First-principles data

Si3N4 in No. 176, beta-Si3N4 lattice, one-dimensional strain perpendicular to the (0001) planes, laterally clamped by r²SCAN -> σ_true at 1.2% tensile strain 6.70 GPa, σ_true at 3% tensile strain 15.7 GPa, σ_true at 6% tensile strain 28.9 GPa, σ_true at 9% tensile strain 39.4 GPa, σ_true at 12% tensile strain 47.8 GPa, σ_true at 15% tensile strain 54.0 GPa
the (433) twin boundary in β-Sn by r²SCAN (remark: this method missed its lab check; r2SCAN puts another bulk phase lower; a lower structure may exist; may depend on the cell's size; the boundary is a wide layer; sensitive to the k-points) -> GB energy 0.246 J/m^2, excess volume per unit area 0.28 Å
indium gallium zinc oxide InGaZnO4 in No. 10, N–F complex (NO–FO), Ga and Zn ordered in rows, charge +1, spin 1/2, on the O site with 2 Ga and 2 Zn at a mean 2.03 Å and the O site with 3 In and 1 Zn at a mean 2.12 Å, about Cs symmetry, nucleus: Zn with 3 O at 1.94 to 2.15 Å, 1 N at 1.95 Å and 1 F at 2.20 Å, 1.95 Å from the atom with the most spin by HSE06 (remark: the isotropic part lacks core polarization) -> ⁶⁷Zn principal hyperfine coupling constant (smallest in magnitude) -25.5 MHz, principal component of A(⁶⁷Zn) with the second-largest absolute value -27.3 MHz, largest-magnitude principal value of the ⁶⁷Zn hyperfine tensor -30.7 MHz
reaction Co(acac)3(g) + Si2H6(g) → CoSi2(s) + 2 CH3CCH(g) + 3 CH2CO(g) + 3 CO(g) + 13/2 H2(g), acac: acetylacetonate by RPBE//rev-vdW-DF2 (remark: this method missed its lab check, putting depositions too far uphill) -> reaction energy without zero-point or thermal corrections 9.42 eV, thermodynamic driving force as ΔG of reaction at 200 °C, each gas at 1 bar -0.96 eV, thermodynamic driving force as ΔG of reaction at 300 °C, each gas at 1 bar -2.79 eV, thermodynamic driving force as ΔG of reaction at 400 °C, each gas at 1 bar -4.63 eV